{"compound": "fluorinated wurtzite-phase ZnO(10-10) carrying 11.9 F/nm²", "system": "Si atom (in ClH2Si; bonded to 2 H and Cl, and to F of the surface) of reacted SiH2Cl2 (split into ClFH2Si (with F from the slab, with no bond to the surface) and Cl (on Zn)), surface coverage 0.75 nm⁻²", "method": "PBEsol ΔSCF on r2SCAN+rVV10 geometries", "remark": "not checked against measurements; the surface is metastable, as it has a lower form; other products may be lower", "Si 2p3/2 core-electron binding energy shift (ΔCEBE) from Si attached to 2 H and 2 Cl in an isolated SiH2Cl2 molecule [eV]": -0.08}